Relaxed structures from a DFT study of one H2 molecule in amorphous GeO2

They can include metastable forms, forms that only their symmetry keeps from distorting, and reference structures, such as a clean host or a free molecule. Many lattices were held, and may come from another functional. Learned potentials proposed many of the starting structures, and made any amorphous part.

A cell of the film with one added H2 (36 Ge, 2 H and 72 O atoms), relaxed in r2SCAN+rVV10:
110
Lattice="11.8712 0.3366 -0.1429 0.3368 11.5012 -0.1644 -0.1429 -0.1642 11.8324" pbc="T T T"
Ge 5.829 9.552 -0.168
O 8.327 4.355 -0.115
O 2.367 9.63 -0.088
O 5.7 3.456 0.112
Ge 3.202 8.115 0.159
O 10.574 2.677 0.36
O 3.241 2.187 0.503
O 7.35 9.696 0.645
Ge 8.976 5.797 0.705
O 4.824 8.444 0.74
O 7.881 1.816 1.036
Ge 12.006 11.26 0.999
O 1.139 3.546 1.376
O 2.445 7.131 1.378
Ge 6.552 2.865 1.49
O 7.656 6.607 1.532
O 1.068 0.576 1.563
Ge 11.291 3.771 1.556
O 10.457 11.712 1.644
Ge 2.01 2.029 1.737
O 10.317 5.218 1.725
O 4.809 5.677 1.968
O 0.331 9.466 2.131
O 9.398 8.794 2.229
Ge 7.866 9.636 2.321
Ge 8.687 0.976 2.356
O 5.459 1.877 2.429
O 7.158 4.118 2.566
Ge 6.484 5.72 2.557
Ge 3.452 6.565 2.695
O 8.009 11.27 2.903
Ge 10.941 9.111 3.01
O 11.524 2.952 3.101
O 2.782 1.843 3.305
O 11.473 7.466 3.325
O 4.137 7.95 3.526
O 6.691 9.155 3.501
O 8.902 2.059 3.705
O 2.202 5.763 3.668
Ge 4.416 2.284 3.761
O 4.395 4.005 4.205
O 6.517 6.429 4.159
Ge 5.704 7.996 4.307
Ge 10.377 2.712 4.371
Ge 0.98 6.758 4.462
O 10.612 10.041 4.484
O 1.702 8.325 4.855
O 9.892 4.258 5.059
O 5.05 1.501 5.213
O 11.051 1.663 5.606
O 7.097 3.558 5.568
Ge 3.817 4.469 5.808
O 3.854 6.215 5.831
O 0.263 6.04 5.904
O 2.16 3.986 6.043
O 5.465 8.461 5.981
Ge 8.612 4.107 6.249
Ge 10.431 9.792 6.216
Ge 5.928 2.512 6.376
Ge 1.733 9.075 6.425
O 2.31 10.722 6.36
O 9.353 8.427 6.537
O 8.35 5.69 6.923
Ge 4.365 7.467 6.943
O 9.816 11.295 6.926
O 4.759 3.66 7.047
Ge 1.062 4.941 7.01
O 11.984 9.424 6.951
Ge 10.179 1.417 7.128
O 9.048 2.768 7.342
H 6.936 10.071 7.359
O 2.932 8.321 7.503
O 6.638 1.442 7.557
Ge 9.104 7.095 7.654
O 2.083 1.626 7.75
O 0.048 3.741 7.771
Ge 2.808 11.44 7.884
H 7.374 10.022 7.959
O 1.945 5.871 8.213
O 5.24 6.667 8.209
O 4.451 10.934 8.296
O 11.278 1.509 8.493
O 10.59 6.668 8.499
Ge 0.724 2.338 8.617
O 7.982 7.495 8.933
Ge 7.076 1.897 9.207
O 6.499 3.563 9.319
O 1.857 11.002 9.317
Ge 6.344 7.199 9.452
O 0.733 8.316 9.554
Ge 1.555 6.753 9.673
O 3.973 1.719 9.775
O 8.697 1.879 9.916
O 10.337 4.206 9.924
Ge 4.73 0.158 9.959
O 5.887 8.776 10.035
O 6.44 0.511 10.073
Ge 10.672 5.922 10.1
O 1.299 2.787 10.216
O 3.732 4.332 10.39
Ge 1.161 9.805 10.373
Ge 5.502 4.343 10.544
O 3.091 7.083 10.459
O 0.485 5.782 10.689
O 6.156 5.969 10.704
Ge 2.977 2.768 10.756
Ge 9.366 3.126 10.925
O 11.661 10.82 11.101
O 9.587 6.642 11.302
O 4.773 10.851 11.326

A cell of the film with one added H2 (36 Ge, 2 H and 72 O atoms), relaxed in r2SCAN+rVV10:
110
Lattice="11.8712 0.3366 -0.1429 0.3368 11.5012 -0.1644 -0.1429 -0.1642 11.8324" pbc="T T T"
Ge 5.848 9.522 -0.202
O 2.391 9.693 -0.138
O 5.716 3.458 0.072
O 10.641 2.7 0.166
Ge 3.186 8.171 0.169
O 3.229 2.29 0.512
O 7.394 9.445 0.57
Ge 8.969 5.782 0.69
O 4.813 8.475 0.737
O 7.929 1.872 1.039
Ge 11.972 11.291 0.965
O 1.053 0.611 1.392
O 2.454 7.248 1.448
Ge 6.55 2.863 1.458
O 1.091 3.554 1.509
Ge 11.229 3.696 1.501
O 7.679 6.59 1.565
O 10.394 11.681 1.581
Ge 1.995 2.035 1.722
O 10.281 5.154 1.714
O 4.83 5.734 1.967
O 9.499 8.804 2.136
O 0.379 9.545 2.146
Ge 7.911 9.519 2.246
Ge 8.622 0.913 2.342
O 5.439 1.869 2.369
O 7.152 4.096 2.554
Ge 6.496 5.703 2.577
Ge 3.524 6.678 2.715
O 7.838 11.202 2.675
O 11.26 2.634 2.908
Ge 10.988 9.15 2.994
O 2.775 1.782 3.28
O 11.522 7.511 3.335
O 4.271 8.034 3.545
O 6.966 8.996 3.607
Ge 4.41 2.253 3.72
O 2.299 5.862 3.699
O 8.775 1.807 3.842
H 0.514 4.442 3.889
H 11.701 5.045 3.888
O 4.368 3.974 4.158
O 6.515 6.338 4.207
Ge 10.263 2.598 4.317
Ge 5.818 7.961 4.367
O 10.579 10.087 4.445
Ge 1.042 6.833 4.466
O 1.742 8.425 4.807
O 9.814 4.2 4.901
O 5.083 1.476 5.155
O 11.066 1.7 5.594
O 7.053 3.619 5.557
Ge 3.815 4.47 5.758
O 3.914 6.213 5.804
O 2.139 4.055 5.996
O 0.357 6.23 5.984
O 5.558 8.426 6.039
Ge 8.602 4.141 6.175
Ge 10.438 9.854 6.186
Ge 5.922 2.507 6.327
Ge 1.762 9.134 6.398
O 2.365 10.77 6.362
O 9.347 8.508 6.528
O 8.429 5.75 6.806
Ge 4.38 7.458 6.94
O 12.005 9.52 6.907
O 9.816 11.348 6.911
O 4.709 3.608 6.997
Ge 1.092 5.017 7.013
Ge 10.182 1.468 7.112
O 9.047 2.821 7.281
O 6.652 1.438 7.499
O 2.939 8.32 7.459
Ge 9.112 7.148 7.611
O 2.092 1.678 7.742
O 0.057 3.807 7.731
Ge 2.48 -0.008 8.061
O 5.197 6.628 8.228
O 2.002 5.852 8.262
O 4.441 10.939 8.329
O 11.273 1.591 8.48
O 10.588 6.77 8.492
Ge 0.729 2.407 8.591
O 7.953 7.505 8.869
Ge 7.075 1.909 9.146
O 6.487 3.572 9.265
O 1.818 11.062 9.299
Ge 6.333 7.197 9.425
O 0.779 8.347 9.5
Ge 1.565 6.774 9.684
O 3.95 1.713 9.791
O 8.702 1.904 9.826
O 10.276 4.291 9.801
Ge 4.744 0.171 9.975
O 6.452 0.531 10.028
O 5.835 8.773 9.983
Ge 10.648 5.986 10.075
O 1.301 2.86 10.193
Ge 1.151 9.839 10.344
O 3.755 4.356 10.355
Ge 5.521 4.357 10.513
O 3.081 7.077 10.51
Ge 2.977 2.812 10.74
O 0.456 5.834 10.688
O 6.192 5.975 10.692
Ge 9.369 3.17 10.812
O 11.622 10.777 11.078
O 9.576 6.66 11.312
O 4.862 10.876 11.362
O 8.188 4.193 11.664

A cell of the film with one added H2 (36 Ge, 2 H and 72 O atoms), relaxed in r2SCAN+rVV10:
110
Lattice="11.8712 0.3366 -0.1429 0.3368 11.5012 -0.1644 -0.1429 -0.1642 11.8324" pbc="T T T"
O 8.33 4.257 -0.086
Ge 5.838 9.498 -0.108
O 2.39 9.592 -0.047
O 5.696 3.424 0.139
Ge 3.206 8.07 0.211
H 11.383 8.194 0.234
O 10.594 2.625 0.393
O 3.271 2.198 0.555
H 11.963 7.947 0.63
Ge 8.966 5.723 0.698
O 7.358 9.622 0.708
O 4.831 8.384 0.789
O 7.87 1.762 1.057
Ge 12.02 11.257 1.062
O 1.146 3.539 1.421
O 1.075 0.595 1.523
Ge 6.55 2.822 1.511
O 7.673 6.553 1.548
O 2.457 7.124 1.466
Ge 11.299 3.737 1.582
O 10.332 5.193 1.711
O 10.443 11.684 1.652
Ge 2.027 2.026 1.77
O 4.824 5.648 2.013
O 9.458 8.804 2.245
O 0.406 9.565 2.314
Ge 8.681 0.942 2.386
Ge 7.901 9.596 2.377
O 5.462 1.837 2.46
O 7.169 4.069 2.584
Ge 6.504 5.674 2.586
Ge 3.489 6.548 2.764
O 8.002 11.24 2.939
O 11.521 2.928 3.135
Ge 10.978 9.116 3.071
O 2.784 1.811 3.342
O 11.507 7.462 3.349
O 4.201 7.919 3.597
O 6.791 9.081 3.605
O 8.904 2.031 3.728
O 2.235 5.733 3.722
Ge 4.423 2.24 3.797
O 4.413 3.959 4.248
O 6.557 6.358 4.198
Ge 10.375 2.678 4.406
Ge 5.768 7.933 4.382
Ge 0.999 6.723 4.497
O 10.602 10.018 4.547
O 1.731 8.282 4.903
O 9.89 4.219 5.105
O 5.05 1.443 5.244
O 11.047 1.624 5.638
O 7.107 3.485 5.6
Ge 3.842 4.419 5.853
O 0.266 5.983 5.918
O 3.886 6.165 5.874
O 2.183 3.943 6.09
O 5.531 8.382 6.062
Ge 8.608 4.059 6.292
Ge 10.436 9.752 6.274
Ge 5.938 2.439 6.41
O 2.289 10.687 6.416
Ge 1.738 9.031 6.473
O 9.338 8.397 6.568
Ge 1.078 4.908 7.039
O 8.318 5.642 6.959
Ge 4.38 7.417 6.994
O 11.987 9.343 6.994
O 9.835 11.255 6.993
O 4.78 3.596 7.087
Ge 10.192 1.381 7.17
O 9.054 2.725 7.389
O 2.957 8.295 7.54
O 6.654 1.356 7.578
Ge 9.08 7.055 7.67
O 2.11 1.58 7.807
O 0.074 3.71 7.816
Ge 2.807 11.388 7.942
O 1.955 5.866 8.224
O 5.209 6.609 8.286
O 4.443 10.863 8.358
O 11.3 1.475 8.526
O 10.567 6.599 8.496
Ge 0.746 2.303 8.659
O 7.949 7.517 8.915
Ge 7.098 1.801 9.23
O 6.531 3.472 9.345
O 1.842 10.949 9.366
Ge 6.347 7.155 9.492
O 0.731 8.26 9.616
Ge 1.55 6.696 9.712
O 4 1.657 9.831
O 8.714 1.775 9.95
O 10.33 4.104 9.924
Ge 4.739 0.088 10.011
O 6.456 0.411 10.085
Ge 10.658 5.822 10.079
O 5.878 8.722 10.093
O 1.322 2.736 10.262
O 3.762 4.28 10.372
Ge 1.159 9.753 10.432
Ge 5.529 4.28 10.548
O 3.072 7.004 10.533
O 0.475 5.663 10.658
O 6.209 5.896 10.722
Ge 3.005 2.729 10.787
Ge 9.375 3.035 10.95
O 9.522 6.534 11.238
O 11.662 10.748 11.176
O 4.794 10.806 11.394

A cell of the film with one added H2 (36 Ge, 2 H and 72 O atoms), relaxed in r2SCAN+rVV10:
110
Lattice="11.8669 0.0564 -0.0506 0.0564 12.0589 -0.1648 -0.0507 -0.1647 12.2293" pbc="T T T"
O 11.355 8.982 -0.129
H 10.311 11.717 -0.085
Ge 1.866 4.715 -0.026
Ge 8.567 6.635 -0.011
O 1.703 0.536 0.121
Ge 7.885 3.453 0.208
Ge 11.693 7.182 0.173
O 7.667 5.174 0.299
O 10.177 6.386 0.598
O 4.924 7.229 0.599
Ge 6.125 8.489 0.789
O 0.998 5.943 0.87
O 7.767 7.903 0.914
O 2.219 3.394 1.076
Ge 11.466 9.741 1.437
O 3.636 11.185 1.484
Ge 2.055 11.956 1.556
O 7.564 2.787 1.787
O 0.787 10.841 2.005
O 11.805 8.044 2.059
O 9.976 10.261 2.144
O 5.776 9.379 2.254
Ge 2.543 2.865 2.697
Ge 4.304 10.173 2.76
O 2.023 1.191 2.9
O 4.272 3.022 2.972
O 9.088 0.69 3.063
O 2.96 9.081 3.05
Ge 8.03 2.06 3.288
Ge 11.189 7.453 3.646
Ge 9.579 11.21 3.572
O 9.46 7.69 3.703
O 2.442 6.47 3.763
O 11.551 5.768 3.924
O 1.639 3.665 3.967
O 6.541 1.58 4.081
O 4.829 11.166 4.085
O 8.921 3.194 4.299
Ge 2.222 8.129 4.3
O 8.223 10.32 4.255
Ge 5.124 2.563 4.431
Ge 1.331 5.292 4.464
O 0.473 8.388 4.622
O 10.853 11.212 4.798
Ge 8.639 8.733 4.888
O 5.585 4.049 5.249
O 4.05 1.614 5.452
O 7.119 8.102 5.452
Ge 4.045 11.93 5.45
O 2.451 11.256 5.715
O 2.865 8.467 5.888
Ge 9.199 2.966 6.011
O 9.916 8.838 6.099
O 1.608 5.403 6.18
O 10.422 4.139 6.438
Ge 10.835 10.327 6.35
O 9.835 1.435 6.597
Ge 6.516 4.232 6.734
O 7.573 5.643 6.709
Ge 2.224 9.85 6.791
O 7.668 2.933 6.894
O 4.841 11.415 6.896
Ge 6.923 7.258 6.978
O 0.52 10.013 7.115
O 7.403 0.033 7.221
O 5.203 7.025 7.292
O 10.034 11.104 7.707
Ge 8.987 0.469 7.805
Ge 1.493 6.063 7.785
Ge 11.146 4.024 8.033
Ge 6.041 11.829 8.048
O 5.439 4.288 8.109
O 0.613 2.82 8.226
O 1.28 7.744 8.228
O 7.752 8.177 8.194
O 3.197 9.787 8.239
O 11.812 5.588 8.355
Ge 4.678 5.827 8.489
O 2.959 5.54 8.588
O 10.455 8.449 8.934
O 6.177 10.415 9.068
O 5.549 1.138 9.232
O 9.895 3.67 9.22
O 8.751 1.099 9.438
Ge 0.197 8.148 9.608
Ge 8.842 8.259 9.555
O 2.346 1.288 9.806
Ge 0.947 2.32 9.886
Ge 2.736 9.548 9.907
O 5.27 6.391 10.042
O 0.988 9.659 10.089
Ge 9.84 2.23 10.242
O 11.406 1.451 10.351
O 8.589 6.797 10.495
O 8.49 9.685 10.53
O 0.261 6.804 10.742
Ge 6.883 10.373 10.666
O 3.583 10.871 10.683
O 3.069 8.047 10.759
O 0.973 3.774 10.873
Ge 5.891 1.257 10.956
Ge 2.977 0.427 11.2
O 6.636 2.792 11.268
Ge 4.088 6.727 11.3
O 6.891 -0.08 11.547
O 3.296 5.198 11.555
O 5.853 9.306 11.587
H 10.857 11.578 11.69
O 4.362 1.289 11.828
O 9.385 2.695 11.863

A cell of the film with one added H2 (36 Ge, 2 H and 72 O atoms), relaxed in r2SCAN+rVV10:
110
Lattice="11.8669 0.0564 -0.0506 0.0564 12.0589 -0.1648 -0.0507 -0.1647 12.2293" pbc="T T T"
O 11.396 8.961 -0.129
Ge 1.873 4.679 -0.035
Ge 8.576 6.6 -0.027
O 1.71 0.507 0.123
Ge 7.883 3.416 0.19
Ge 11.707 7.153 0.158
O 7.679 5.139 0.285
O 10.187 6.367 0.586
O 4.93 7.192 0.581
Ge 6.131 8.453 0.771
O 1.013 5.917 0.856
O 7.772 7.866 0.897
O 2.246 3.366 1.067
Ge 11.495 9.701 1.447
O 3.651 11.153 1.472
Ge 2.072 11.926 1.555
H 11.035 3.007 1.68
O 7.567 2.747 1.767
O 0.802 10.815 2.01
O 11.821 8.007 2.062
O 9.994 10.256 2.101
O 5.784 9.338 2.239
H 11.06 3.39 2.322
Ge 2.557 2.833 2.688
Ge 4.316 10.137 2.746
O 2.043 1.159 2.899
O 4.287 2.988 2.961
O 2.966 9.053 3.038
O 9.107 0.668 3.062
Ge 8.041 2.032 3.272
Ge 9.593 11.178 3.548
Ge 11.201 7.416 3.647
O 9.473 7.658 3.686
O 2.458 6.44 3.751
O 11.566 5.731 3.923
O 1.658 3.634 3.962
O 6.556 1.545 4.068
O 4.841 11.128 4.073
O 8.237 10.284 4.225
O 8.919 3.179 4.282
Ge 2.236 8.097 4.29
Ge 5.138 2.524 4.419
Ge 1.352 5.261 4.456
O 0.486 8.349 4.622
O 10.869 11.164 4.771
Ge 8.646 8.7 4.869
O 5.598 4.014 5.233
O 4.065 1.577 5.443
O 7.125 8.074 5.437
Ge 4.055 11.892 5.437
O 2.457 11.224 5.698
O 2.88 8.439 5.877
Ge 9.21 2.937 5.989
O 9.925 8.801 6.079
O 1.634 5.374 6.17
Ge 10.843 10.291 6.329
O 10.44 4.101 6.42
O 9.836 1.396 6.559
Ge 6.529 4.2 6.716
O 7.582 5.614 6.691
Ge 2.231 9.821 6.779
O 7.685 2.907 6.883
O 4.843 11.374 6.885
Ge 6.93 7.228 6.963
O 0.526 9.982 7.102
O 7.398 0.003 7.193
O 5.21 6.991 7.279
O 10.03 11.07 7.676
Ge 8.985 0.436 7.769
Ge 1.505 6.03 7.775
Ge 11.156 3.991 8.019
Ge 6.046 11.795 8.033
O 5.449 4.252 8.089
O 0.615 2.781 8.227
O 1.288 7.711 8.211
O 7.76 8.146 8.179
O 3.204 9.758 8.227
O 11.822 5.555 8.339
Ge 4.687 5.789 8.474
O 2.969 5.507 8.582
O 10.463 8.417 8.917
O 6.193 10.383 9.053
O 5.549 1.101 9.219
O 9.897 3.637 9.197
O 8.745 1.067 9.401
Ge 8.85 8.226 9.54
Ge 0.204 8.116 9.591
O 2.34 1.251 9.804
Ge 0.938 2.279 9.889
Ge 2.746 9.511 9.895
O 5.284 6.347 10.027
O 0.999 9.623 10.073
Ge 9.833 2.191 10.211
O 11.394 1.408 10.346
O 8.599 6.763 10.479
O 8.504 9.652 10.518
O 0.26 6.771 10.725
O 3.082 8.005 10.737
Ge 6.896 10.341 10.653
O 3.586 10.834 10.678
Ge 5.89 1.221 10.944
O 0.962 3.732 10.879
Ge 2.976 0.39 11.195
O 6.624 2.762 11.257
Ge 4.098 6.684 11.281
O 6.898 -0.11 11.533
O 3.298 5.158 11.53
O 5.864 9.273 11.57
O 4.363 1.252 11.818
O 9.373 2.652 11.831

A cell of the film with one added H2 (36 Ge, 2 H and 72 O atoms), relaxed in r2SCAN+rVV10:
110
Lattice="11.8669 0.0564 -0.0506 0.0564 12.0589 -0.1648 -0.0507 -0.1647 12.2293" pbc="T T T"
O 11.416 8.994 -0.117
Ge 1.886 4.711 -0.029
Ge 8.589 6.627 -0.033
O 1.73 0.512 0.138
Ge 7.894 3.444 0.208
Ge 11.717 7.186 0.162
O 7.69 5.167 0.277
O 10.199 6.391 0.58
O 4.942 7.221 0.601
Ge 6.15 8.476 0.789
O 1.026 5.952 0.859
O 7.797 7.9 0.889
O 2.235 3.39 1.075
Ge 11.51 9.727 1.462
O 3.681 11.165 1.5
Ge 2.102 11.935 1.569
O 7.57 2.792 1.792
O 0.839 10.818 2.031
O 11.819 8.029 2.071
O 10.012 10.304 2.107
O 5.816 9.355 2.262
Ge 2.561 2.858 2.695
Ge 4.342 10.142 2.771
O 2.067 1.177 2.904
H 6.198 5.89 2.901
O 4.286 3.042 2.983
O 3 9.043 3.049
O 9.109 0.706 3.084
H 6.834 6.072 3.247
Ge 8.035 2.066 3.293
Ge 9.604 11.213 3.56
Ge 11.205 7.438 3.658
O 9.476 7.684 3.693
O 2.459 6.441 3.767
O 11.561 5.753 3.938
O 1.635 3.644 3.958
O 6.548 1.575 4.082
O 4.867 11.12 4.108
O 8.248 10.315 4.232
O 8.909 3.212 4.306
Ge 2.25 8.102 4.3
Ge 5.128 2.551 4.439
Ge 1.342 5.269 4.468
O 0.5 8.368 4.627
O 10.881 11.193 4.782
Ge 8.654 8.73 4.875
O 5.57 4.024 5.287
O 4.043 1.585 5.43
O 7.132 8.105 5.443
Ge 4.06 11.902 5.448
O 2.468 11.217 5.699
O 2.886 8.437 5.891
Ge 9.207 2.963 6.012
O 9.936 8.828 6.082
O 1.627 5.37 6.184
Ge 10.856 10.317 6.338
O 10.436 4.126 6.447
O 9.835 1.419 6.571
Ge 6.529 4.224 6.749
O 7.582 5.638 6.686
Ge 2.24 9.822 6.79
O 7.685 2.929 6.911
O 4.833 11.423 6.917
Ge 6.935 7.253 6.965
O 0.536 10 7.112
O 7.408 0.021 7.217
O 5.216 7.018 7.284
O 10.045 11.095 7.688
Ge 8.995 0.458 7.79
Ge 1.511 6.046 7.782
Ge 11.158 4.01 8.043
O 5.472 4.294 8.138
Ge 6.052 11.823 8.053
O 0.609 2.79 8.24
O 1.29 7.728 8.21
O 7.764 8.173 8.179
O 3.217 9.756 8.236
O 11.833 5.57 8.36
Ge 4.694 5.831 8.494
O 2.978 5.532 8.59
O 10.467 8.446 8.916
O 6.191 10.408 9.071
O 5.564 1.134 9.236
O 9.909 3.658 9.232
O 8.767 1.087 9.425
Ge 8.854 8.254 9.539
Ge 0.209 8.143 9.588
O 2.354 1.28 9.819
Ge 0.949 2.304 9.903
Ge 2.747 9.539 9.905
O 5.279 6.415 10.04
O 0.999 9.654 10.065
Ge 9.85 2.211 10.245
O 11.414 1.434 10.383
O 8.608 6.787 10.473
O 8.506 9.675 10.523
O 0.265 6.803 10.727
Ge 6.899 10.365 10.668
O 3.597 10.861 10.676
O 3.067 8.044 10.777
O 0.988 3.77 10.874
Ge 5.905 1.248 10.959
Ge 2.992 0.415 11.206
O 6.638 2.787 11.274
Ge 4.098 6.729 11.304
O 6.912 -0.086 11.545
O 3.317 5.191 11.552
O 5.867 9.305 11.595
O 4.379 1.272 11.836
O 9.386 2.667 11.867

A cell of the film with one added H2 (36 Ge, 2 H and 72 O atoms), relaxed in r2SCAN+rVV10:
110
Lattice="11.8669 0.0564 -0.0506 0.0564 12.0589 -0.1648 -0.0507 -0.1647 12.2293" pbc="T T T"
O 11.51 9.087 -0.151
Ge 8.611 6.711 -0.129
Ge 11.74 7.268 0.071
O 1.746 0.418 0.161
Ge 7.892 3.541 0.189
O 7.702 5.266 0.205
O 10.223 6.462 0.466
O 4.97 7.301 0.567
Ge 6.183 8.554 0.732
O 1.057 6.044 0.759
O 7.834 7.988 0.802
O 2.16 3.435 1.012
Ge 11.579 9.773 1.452
Ge 2.151 11.958 1.628
O 3.795 11.333 1.694
O 7.602 2.946 1.798
O 11.804 8.056 2.021
O 10.093 10.434 2.043
O 0.983 10.744 2.095
O 5.908 9.435 2.216
Ge 2.514 2.922 2.637
Ge 4.452 10.168 2.843
O 1.956 1.268 2.862
O 4.248 3.121 2.882
O 9.135 0.804 3.037
O 3.136 9.017 3.009
Ge 8.043 2.144 3.263
Ge 9.647 11.311 3.505
Ge 11.202 7.513 3.623
O 9.473 7.773 3.607
O 2.416 6.483 3.701
O 1.59 3.706 3.902
O 6.532 1.617 3.989
O 11.53 5.837 3.978
Ge 2.261 8.149 4.232
O 8.282 10.414 4.16
Ge 5.089 2.57 4.319
O 8.883 3.292 4.298
O 5.002 10.943 4.306
Ge 1.321 5.322 4.445
O 0.514 8.477 4.539
O 10.904 11.289 4.745
Ge 8.657 8.817 4.791
O 3.941 1.53 5.139
O 5.501 4.01 5.242
O 7.123 8.212 5.351
Ge 4.055 11.904 5.433
O 2.481 11.157 5.607
O 2.846 8.408 5.858
Ge 9.193 3.034 5.997
O 9.959 8.886 5.983
O 1.672 5.372 6.152
Ge 10.848 10.386 6.284
O 10.444 4.172 6.428
O 9.794 1.47 6.528
O 7.534 5.714 6.523
Ge 6.498 4.291 6.664
Ge 2.211 9.805 6.749
O 7.669 3.021 6.89
Ge 6.926 7.334 6.858
O 0.521 10.102 7.09
O 4.637 11.795 7.052
O 7.33 0.13 7.183
O 5.215 7.131 7.227
H 2.996 2.733 7.34
O 9.961 11.125 7.608
Ge 8.943 0.511 7.738
Ge 1.524 6.099 7.726
H 3.584 2.837 7.785
Ge 11.171 4.036 8.021
O 5.492 4.417 8.086
O 1.24 7.791 8.085
O 7.77 8.243 8.074
Ge 5.945 -0.079 8.235
O 0.572 2.763 8.218
O 3.239 9.74 8.167
O 0.006 5.529 8.377
Ge 4.712 5.949 8.448
O 2.994 5.672 8.573
O 10.459 8.546 8.827
O 6.167 10.525 9.028
O 9.911 3.705 9.206
O 5.585 1.275 9.29
O 8.764 1.129 9.384
Ge 8.846 8.338 9.443
Ge 0.201 8.227 9.488
O 2.332 1.286 9.844
Ge 2.774 9.569 9.847
Ge 0.943 2.331 9.892
O 5.302 6.511 10
O 1.024 9.716 9.969
Ge 9.839 2.255 10.214
O 11.404 1.495 10.418
O 8.607 6.869 10.376
O 8.496 9.755 10.431
O 0.239 6.891 10.626
Ge 6.895 10.447 10.618
O 3.625 10.887 10.623
O 3.059 8.08 10.742
O 1.031 3.847 10.779
Ge 5.886 1.315 11.018
Ge 2.982 0.413 11.216
O 6.567 2.871 11.345
Ge 4.121 6.786 11.276
O 6.919 -0.024 11.543
O 3.367 5.235 11.535
O 5.872 9.373 11.537
O 9.354 2.717 11.827
O 4.351 1.277 11.877
Ge 1.852 4.608 12.133

A cell of the film with one added H2 (36 Ge, 2 H and 72 O atoms), relaxed in r2SCAN+rVV10:
110
Lattice="11.8669 0.0564 -0.0506 0.0564 12.0589 -0.1648 -0.0507 -0.1647 12.2293" pbc="T T T"
O 11.377 9.01 -0.073
Ge 1.826 4.725 0.013
Ge 8.531 6.627 -0.002
O 1.669 0.518 0.186
Ge 7.836 3.441 0.248
Ge 11.66 7.201 0.19
O 7.642 5.165 0.322
O 10.143 6.406 0.611
O 4.874 7.23 0.638
Ge 6.087 8.478 0.827
O 0.972 5.974 0.893
O 7.731 7.892 0.927
O 2.174 3.403 1.116
Ge 11.457 9.735 1.511
O 3.625 11.173 1.545
Ge 2.045 11.942 1.617
O 7.509 2.788 1.83
O 11.757 8.037 2.117
O 9.954 10.311 2.143
O 0.782 10.828 2.086
O 5.757 9.356 2.303
Ge 2.502 2.868 2.735
Ge 4.285 10.146 2.814
O 2.01 1.188 2.947
O 4.226 3.051 3.023
O 9.045 0.708 3.125
H 7.08 5.951 3.092
O 2.94 9.049 3.086
Ge 7.973 2.068 3.335
H 6.438 5.75 3.414
Ge 9.539 11.214 3.598
Ge 11.142 7.446 3.701
O 9.412 7.688 3.729
O 2.393 6.449 3.8
O 1.57 3.652 3.995
O 11.496 5.76 3.983
O 6.485 1.582 4.125
O 4.809 11.123 4.151
O 8.849 3.212 4.348
Ge 2.186 8.109 4.336
O 8.184 10.315 4.269
Ge 5.066 2.558 4.479
Ge 1.279 5.276 4.506
O 0.437 8.374 4.671
O 10.815 11.195 4.821
Ge 8.588 8.729 4.914
O 5.507 4.034 5.324
O 3.982 1.592 5.47
O 7.062 8.112 5.479
Ge 3.997 11.909 5.487
O 2.405 11.224 5.735
O 2.826 8.445 5.925
Ge 9.142 2.963 6.054
O 9.871 8.826 6.12
O 1.573 5.37 6.22
Ge 10.789 10.316 6.376
O 10.371 4.125 6.488
O 9.771 1.419 6.614
O 7.517 5.641 6.73
Ge 6.465 4.228 6.789
Ge 2.176 9.828 6.824
O 7.618 2.931 6.951
Ge 6.863 7.255 6.997
O 4.766 11.431 6.959
O 0.472 10.009 7.148
O 7.343 0.023 7.258
O 5.144 7.015 7.313
O 9.976 11.09 7.726
Ge 8.932 0.456 7.831
Ge 1.444 6.047 7.816
Ge 11.092 4.014 8.085
Ge 5.987 11.825 8.094
O 5.402 4.296 8.175
O 1.223 7.732 8.233
O 7.689 8.176 8.214
O 0.552 2.805 8.286
O 3.152 9.76 8.271
O 11.762 5.579 8.39
Ge 4.625 5.833 8.53
O 2.908 5.537 8.633
O 10.397 8.445 8.939
O 6.127 10.41 9.111
O 5.502 1.135 9.279
O 9.844 3.66 9.275
O 8.707 1.085 9.466
Ge 0.141 8.149 9.608
Ge 8.786 8.25 9.568
O 2.299 1.305 9.873
Ge 2.678 9.547 9.94
Ge 0.889 2.321 9.951
O 5.212 6.427 10.073
O 0.929 9.659 10.087
Ge 9.79 2.21 10.284
O 11.357 1.44 10.421
O 8.541 6.783 10.503
O 8.443 9.668 10.558
Ge 6.84 10.365 10.706
O 3.526 10.87 10.712
O 0.192 6.814 10.753
O 2.998 8.052 10.812
O 0.914 3.785 10.924
Ge 5.846 1.247 11.002
Ge 2.929 0.424 11.252
O 6.579 2.787 11.313
Ge 4.033 6.739 11.339
O 6.856 -0.086 11.584
O 3.254 5.2 11.583
O 5.806 9.31 11.635
O 4.322 1.27 11.884
O 9.327 2.661 11.907
